With r2SCAN, we obtain for SiGe (F-43m) with Ga replacing 3.12% of the Ge atoms (7.3×10²⁰ cm⁻³) (ordered alloy, periodic array of neutral dopants, at the undoped r2SCAN lattice, site symmetry -43m) (remark: not checked against measurements) an average Ga nearest-neighbor distance of 2.383 Å, an off-centre displacement of gallium of 0.00 Å and an average nearest-neighbor distance of the replaced atom in the undoped crystal of 2.402 Å.

With DD-PBE0 on HSE06 geometries, we obtain for the (N_{Si} + V_{Si}) complex in diamond cubic Si [Fd-3m] (charge 0, spin 1/2, about Cs symmetry, nucleus: Si with 4 Si at 2.35 to 2.37 Å, 3.82 Å from the atom with the most spin, mean of 2 alike) a net unpaired spin inside the atomic Voronoi polyhedron of 0.037 electrons.